DFT results

Formula	Symmetry	System	Functional	Ionization energy (IE) calculated with a semilocal XC functional [eV]	Electron affinity χ from a semilocal functional [eV]
Ba2SbH	P4/nmm	(001) surface, against: InP	r2SCAN+rVV10	2.62	1.68